{"formula": "Cs2K2TeO5", "sg": "P4_2/mnm, No. 136", "xc": "r2SCAN", "hull distance [meV atom⁻¹]": 0.0, "E_coh per atom [eV atom⁻¹]": 3.56, "density [g/cm³]": 4.52, "SOC-corrected formation energy [eV atom⁻¹]": -1.602}
{"formula": "CrCoP2", "sg": "Pmc2_1, No. 26", "xc": "HSE06", "calculated band gap [eV]": 0.00}
{"formula": "Ag4CuSe4", "sg": "P1, No. 1", "xc": "r2SCAN+rVV10", "average atomic basin volume of silver from Bader analysis [Å3]": 20.3, "average atomic basin volume of copper from Bader analysis [Å3]": 13.6, "average atomic basin volume of selenium from Bader analysis [Å3]": 25.6}
{"formula": "Rb2CaI2Br2", "sg": "I4/mmm, No. 139", "xc": "r2SCAN+rVV10", "electron band mass [m0]": 0.38}